C$_{24}$H$_{28}$LiN$_{8}$S$_{4}$Sm [I$\bar{4}$, No. 82]; r2SCAN+rVV10; Sm 5d electron count per atom (filled states) 1.5; occupied Sm 5d band center relative to the valence band maximum -2.08 eV; C 2p electron count per atom (filled states) 2.7; occupied C 2p band center relative to the valence band maximum -5.40 eV; N 2p electron count per atom (filled states) 3.6; occupied N 2p band center relative to the valence band maximum -4.36 eV
Ag$_{2}$Ba$_{3}$InSr$_{3}$ [P$\bar{6}$2m, No. 189]; DFT-r2SCAN; Ba 5p electron count per atom (filled states) 6.0; normalized first moment of the occupied Ba 5p projected density of states about E$_{F}$ -14.58 eV; Ag 4d electron count per atom (filled states) 9.9; normalized first moment of the occupied Ag 4d projected density of states about E$_{F}$ -4.77 eV; In 5s electron count per atom (filled states) 1.7; normalized first moment of the occupied In 5s projected density of states about E$_{F}$ -5.18 eV
Rh$_{5}$ScSi$_{2}$Y$_{2}$ [P4/mbm, No. 127]; DFT-r2SCAN; Si 3p electron count per atom (filled states) 2.7; normalized first moment of the occupied Si 3p projected density of states about E$_{F}$ -4.52 eV
YbRhB4 [Pbam]; DFT-r2SCAN; Yb 5d electron count per atom (filled states) 1.9; normalized first moment of the occupied Yb 5d projected density of states about E$_{F}$ -5.26 eV; Yb 4f electron count per atom (filled states) 13.6; normalized first moment of the occupied Yb 4f projected density of states about E$_{F}$ -0.43 eV; Rh 4d electron count per atom (filled states) 7.9; normalized first moment of the occupied Rh 4d projected density of states about E$_{F}$ -3.88 eV
BiGe$_{3}$Pd$_{4}$Sr$_{2}$ [P$\bar{4}$m2, No. 115]; DFT-r2SCAN; Bi 6s electron count per atom (filled states) 1.7; normalized first moment of the occupied Bi 6s projected density of states about E$_{F}$ -11.30 eV; Bi 6p electron count per atom (filled states) 3.4; normalized first moment of the occupied Bi 6p projected density of states about E$_{F}$ -3.29 eV
Ce$_{2}$GaN$_{5}$Nb [Cmc2$_{1}$, No. 36]; DFT-r2SCAN; Ga 4p electron count per atom (filled states) 0.9; normalized first moment of the occupied Ga 4p projected density of states about E$_{F}$ -4.37 eV; Nb 4d electron count per atom (filled states) 2.9; normalized first moment of the occupied Nb 4d projected density of states about E$_{F}$ -4.22 eV; N 2p electron count per atom (filled states) 4.0; normalized first moment of the occupied N 2p projected density of states about E$_{F}$ -3.42 eV
Se$_{5}$TeY$_{6}$ [C2/m, No. 12]; r2SCAN+rVV10; Y 4d electron count per atom (filled states) 2.2; Te 5s electron count per atom (filled states) 1.6; normalized first moment of the occupied Te 5s projected density of states about E$_{F}$ -13.02 eV; Te 5p electron count per atom (filled states) 4.6; normalized first moment of the occupied Te 5p projected density of states about E$_{F}$ -4.55 eV; Se 4p electron count per atom (filled states) 4.6
C$_{6}$H$_{8}$Cl$_{2}$CuN$_{2}$ [C2/m, No. 12]; r2SCAN+rVV10; C 2p electron count per atom (filled states) 2.8; occupied C 2p band center relative to the valence band maximum -5.43 eV; Cl 3p electron count per atom (filled states) 5.6; occupied Cl 3p band center relative to the valence band maximum -1.69 eV
Al$_{10}$Ca$_{7}$ [R$\bar{3}$m, No. 166]; DFT-r2SCAN; Al 3p electron count per atom (filled states) 2.7; normalized first moment of the occupied Al 3p projected density of states about E$_{F}$ -2.52 eV
ZrTi2O6 [Cm]; DFT-r2SCAN; Zr 4d electron count per atom (filled states) 1.6; occupied Zr 4d band center relative to the valence band maximum -3.05 eV; Ti 3d electron count per atom (filled states) 1.9; occupied Ti 3d band center relative to the valence band maximum -3.02 eV; O 2p electron count per atom (filled states) 4.9; occupied O 2p band center relative to the valence band maximum -2.14 eV
CInNa$_{2}$O$_{7}$P [P2$_{1}$/m, No. 11]; DFT-r2SCAN; P 3p electron count per atom (filled states) 1.0; occupied P 3p band center relative to the valence band maximum -5.51 eV; O 2p electron count per atom (filled states) 4.9; occupied O 2p band center relative to the valence band maximum -3.10 eV
C13H15NO5 [P-1]; r2SCAN+rVV10; N 2p electron count per atom (filled states) 3.4; occupied N 2p band center relative to the valence band maximum -7.10 eV
Cu$_{2}$Hf$_{3}$Ni [Cmmm, No. 65]; DFT-r2SCAN; Hf 5d electron count per atom (filled states) 3.2; normalized first moment of the occupied Hf 5d projected density of states about E$_{F}$ -2.45 eV; Ni 3d electron count per atom (filled states) 8.8; normalized first moment of the occupied Ni 3d projected density of states about E$_{F}$ -2.49 eV; Cu 3d electron count per atom (filled states) 9.6; normalized first moment of the occupied Cu 3d projected density of states about E$_{F}$ -3.61 eV
Al$_{2}$PdPt$_{2}$ZnZr$_{3}$ [Amm2, No. 38]; DFT-r2SCAN; Zr 4d electron count per atom (filled states) 3.0; normalized first moment of the occupied Zr 4d projected density of states about E$_{F}$ -2.61 eV; Pd 4d electron count per atom (filled states) 9.3; normalized first moment of the occupied Pd 4d projected density of states about E$_{F}$ -4.03 eV; Pt 5d electron count per atom (filled states) 8.9; normalized first moment of the occupied Pt 5d projected density of states about E$_{F}$ -4.22 eV
Zr2PtIn [P4/mmm]; DFT-r2SCAN; Zr 4d electron count per atom (filled states) 3.1; normalized first moment of the occupied Zr 4d projected density of states about E$_{F}$ -2.00 eV; Pt 5d electron count per atom (filled states) 8.9; normalized first moment of the occupied Pt 5d projected density of states about E$_{F}$ -3.84 eV; In 5s electron count per atom (filled states) 1.1; normalized first moment of the occupied In 5s projected density of states about E$_{F}$ -5.99 eV
Al$_{2}$GaZn [P4/mmm, No. 123]; DFT-r2SCAN; Al 3p electron count per atom (filled states) 2.2; normalized first moment of the occupied Al 3p projected density of states about E$_{F}$ -4.79 eV
DyFeB4 [Pbam]; DFT-r2SCAN; Dy 5d electron count per atom (filled states) 2.1; normalized first moment of the occupied Dy 5d projected density of states about E$_{F}$ -4.31 eV; Fe 3d electron count per atom (filled states) 6.7; normalized first moment of the occupied Fe 3d projected density of states about E$_{F}$ -2.52 eV; B 2p electron count per atom (filled states) 2.5; normalized first moment of the occupied B 2p projected density of states about E$_{F}$ -4.55 eV
CGeSc$_{3}$ [Pm$\bar{3}$m, No. 221]; DFT-r2SCAN; C 2p electron count per atom (filled states) 3.5; normalized first moment of the occupied C 2p projected density of states about E$_{F}$ -3.10 eV
Ba$_{3}$Bi$_{2}$O$_{9}$Ru [P$\bar{3}$c1, No. 165]; DFT-r2SCAN; Ru 4d electron count per atom (filled states) 5.6; normalized first moment of the occupied Ru 4d projected density of states about E$_{F}$ -4.35 eV; O 2p electron count per atom (filled states) 5.1; normalized first moment of the occupied O 2p projected density of states about E$_{F}$ -3.03 eV
CuFe$_{2}$Pd$_{3}$ [P4/mmm, No. 123]; DFT-r2SCAN; Fe 3d electron count per atom (filled states) 6.5; normalized first moment of the occupied Fe 3d projected density of states about E$_{F}$ -3.31 eV; Pd 4d electron count per atom (filled states) 9.4; normalized first moment of the occupied Pd 4d projected density of states about E$_{F}$ -3.27 eV; Cu 3d electron count per atom (filled states) 9.8; normalized first moment of the occupied Cu 3d projected density of states about E$_{F}$ -2.24 eV
C$_{23}$H$_{24}$Cl$_{2}$CoN$_{5}$O$_{2}$P [P1, No. 1]; r2SCAN+rVV10; N 2p electron count per atom (filled states) 3.3; occupied N 2p band center relative to the valence band maximum -5.79 eV; H 1s electron count per atom (filled states) 0.7; occupied H 1s band center relative to the valence band maximum -6.66 eV; Co 3d electron count per atom (filled states) 7.3; occupied Co 3d band center relative to the valence band maximum -1.99 eV
Ca$_{2}$InP$_{3}$Pt$_{7}$ [I$\bar{4}$m2, No. 119]; DFT-r2SCAN; Pt 5d electron count per atom (filled states) 9.0; normalized first moment of the occupied Pt 5d projected density of states about E$_{F}$ -3.85 eV; In 5s electron count per atom (filled states) 1.2; normalized first moment of the occupied In 5s projected density of states about E$_{F}$ -6.74 eV; In 5p electron count per atom (filled states) 2.2; normalized first moment of the occupied In 5p projected density of states about E$_{F}$ -4.84 eV
AlCu$_{3}$Sc$_{4}$ [P4/mmm, No. 123]; DFT-r2SCAN; Sc 3d electron count per atom (filled states) 1.9; normalized first moment of the occupied Sc 3d projected density of states about E$_{F}$ -1.86 eV; Cu 3d electron count per atom (filled states) 9.7; normalized first moment of the occupied Cu 3d projected density of states about E$_{F}$ -3.29 eV; Al 3p electron count per atom (filled states) 2.9; normalized first moment of the occupied Al 3p projected density of states about E$_{F}$ -2.15 eV
Cs$_{2}$I$_{8}$Th [C2/m, No. 12]; r2SCAN+rVV10; Cs 5p electron count per atom (filled states) 6.0; occupied Cs 5p band center relative to the valence band maximum -7.86 eV; Th 6d electron count per atom (filled states) 2.3; Th 5f electron count per atom (filled states) 0.6; occupied Th 5f band center relative to the valence band maximum -1.13 eV; I 5p electron count per atom (filled states) 5.3